Calculated properties

MS-PBEl gives SrCa2Ga4 (space group Immm) a computed band gap E_g of 0.00 eV.

r2SCAN predicts that Ni3W (space group I4/mmm) has a computed band gap E_g of 0.00 eV.

PBEsol+DMFT predicts that Ti4CN3 (space group P2/m) has a computed band gap E_g of 0.00 eV.

M06-HF predicts that Ga5InSb6 (space group P3m1) has a computed band gap E_g of 4.96 eV.

evGW@r2SCAN gives Au4Rb6BrCl (space group I4/mmm) a computed band gap E_g of 2.54 eV.

Experiment gives ZrO2 (phase not stated) a band gap of 5.83 eV. GLLB-SC gives zirconia (space group Pca21) a computed band gap E_g of 7.01 eV.

HSE06 predicts that CdHg2Zn2Se5 (space group I-4m2) has a computed band gap E_g of 0.93 eV.

Experiment gives SiC (phase not stated) a band gap of 3.0 eV (298 K). LDA gives 10H-silicon carbide (space group P3m1) a computed band gap E_g of 1.95 eV.

optB86b-vdW gives BaSe2O6 (space group R3) a computed band gap E_g of 2.12 eV.

GW (G0W0@HSE06) predicts that AuY2LiO2Te2 (space group P-4m2) (+2.4% [100] uniaxial strain, lateral dimensions fixed) has a computed band gap E_g of 1.63 eV.

LDA predicts that FeF4 (space group Cmmm) (+1.5% uniaxial strain along [100]) (remark: not the ground state) has a computed band gap E_g of 0.00 eV.

DD-r2SCANH predicts that LuYCsF7 (space group Amm2) (lattice parameters set to CsLuScF7 values) has a computed band gap E_g of 12.01 eV.